First-principles data

MS2 run on vanadium (Im3̄m, No. 229) finished: C44 = 15.69 GPa [experiment: C44 = 43.15 GPa (cubic, single crystal, 300 K)]
PBE+D3(BJ) run on Hf₂S₃Se (P3m1, No. 156) finished: cell volume per atom = 22.5 Å3/atom
r²SCAN run on Sr₂SnPbO₆ (Pmm2, No. 25) (remark: doubtful: it includes the strain energy of another functional's geometry) finished: E_form = -2.17 eV/atom
PBE+D3(BJ) run on Ti₄S₆TeSe (Pm, No. 6) finished: E_form = -1.30 eV/atom
GFN1-xTB (tight binding) run on B₅N₃P₂ (R3m, No. 160) finished: cell volume per atom = 8.2 Å3/atom
GGA-PBE run on SiPb (I4̄m2, No. 119) finished: E_form = 0.58 eV/atom
GGA-PBE run on CuAlCr₄S₈ (F4̄3m, No. 216), (001) biaxial strain, ε = +0.75% finished: cell volume per atom = 17.8 Å3/atom
GGA-PBE run on VWO₄ (Pc, No. 7) finished: magnetic moment = 0.17 μ_B/atom
PET-OMAD-S (machine-learned potential) run on lithium thioantimonite (R3c, No. 161) (remark: without LO-TO splitting) finished: top zone-centre optical mode = 419 cm⁻¹
GGA-PBEsol run on Pd₅In (Pmm2, No. 25) finished: E_form = -0.16 eV/atom
MACE-MPA-0 (machine-learned potential) run on La2Ag3Au3Al4 (Amm2) finished: cell volume per atom = 20.2 Å3/atom
GGA-PBE run on Mg6S3Te2Se (P31m) finished: calculated density = 2.937 g/cm^3, average nearest-neighbor distance ⟨dNN⟩ = 2.537 Å, cell parameter a = 7.386 Å, lattice parameter c = 6.896 Å, ⟨dNN⟩ (Mg site, 4-fold coordination) = 2.610 Å